DFT-LDA gives AsBi5Po6Se3 in #8 (remark: doubtful: it includes the strain energy of another functional's geometry) an E_mix (ref. Po2As2Se and Po2Bi2Se, both R-3m) of 13.93 meV per atom.
DFT-LDA predicts that As4Bi2Po6Se3 in #12 (remark: doubtful: it includes the strain energy of another functional's geometry) has an E_mix (ref. Po2As2Se and Po2Bi2Se, both R-3m) of 27.21 meV per atom.